Computed values

* CaAg4Au (R3m): GGA-PBEsol density of states within about 0.4 eV of the Fermi energy 0.391 states/eV per atom, G_VRH 31.50 GPa, Hill Young's modulus E_H 84.92 GPa, frequency of the highest optical mode at Γ in the computed cell 249.4 cm-1, E_mix (ref. CaAu5 and CaAg5, both F-43m) -28.29 meV atom⁻¹, Poisson's ratio (Voigt–Reuss–Hill average) 0.348
* monoclinic SnCu2Rh (C2/m, monoclinic): vdW-DF-cx density of states within about 0.4 eV of the Fermi energy 0.455 states/eV per atom